Q: What does r²SCAN+rVV10 give for C$_{26}$H$_{20}$O$_{4}$ [P$\bar{1}$, No. 2]?
A: The bulk modulus K is 12 GPa.

Q: What does r²SCAN+U give for UCs$_{3}$Cl$_{6}$ [P2$_{1}$/c, No. 14]?
A: The bulk modulus K is 14 GPa.

Task: estimate the r²SCAN+rVV10 result for Ba10Bi4O3 [I4/mmm].
Answer: bulk modulus K 39 GPa

Q: What does r²SCAN+rVV10 give for CuTeSeCl [P2$_{1}$/c, No. 14]?
A: The bulk modulus K is 23 GPa.